DFT results

LAK on r2SCAN geometries run on a-InGaZnO4 at a low density of 5.24 g/cm³, Zn atom (bonded to 5 O at 2.01 to 2.13 Å), pristine, quenched model 4 (remark: such values missed their lab check; a learned potential made the glass) finished: ⁶⁷Zn quadrupole coupling C_Q (eQV_zz/h) = 22.9 MHz
DFT-r2SCAN run on a-In-Zn-O (cation ratio In:Zn = 1:3), Zn atom (bonded to 4 O; 3.40 Å from the defect) (the lower in coupling of 2 such) at an O vacancy (charge 0; the missing O was bonded to 1 In and 3 Zn; nearest metals Zn at 1.6 Å, Zn at 1.8 Å, In at 1.9 Å, Zn at 3.1 Å and Zn at 3.2 Å) (remark: such values missed their lab check; a learned potential made the glass; it may ionize in a larger cell) finished: ⁶⁷Zn quadrupole coupling C_Q (eQV_zz/h) = 16.6 MHz, asymmetry parameter η of the electric field gradient tensor = 0.41
LAK on r2SCAN geometries run on amorphous In-Ga-Zn oxide (In:Ga:Zn = 1:3:2), Zn atom (bonded to 5 O; to 6 O without the defect; 3.64 Å from the defect) at interstitial H (charge -1; as a hydroxyl; nearest metals Zn at 2.3 Å, Ga at 2.4 Å, Ga at 2.4 Å, In at 2.8 Å and In at 3.2 Å) (remark: such values missed their lab check; a learned potential made the glass; metals trap two of the electrons, and in HSE06 such forms are almost never as stable as charge +1; includes a lasting rearrangement of the glass) finished: ⁶⁷Zn quadrupole coupling C_Q (eQV_zz/h) = 21.8 MHz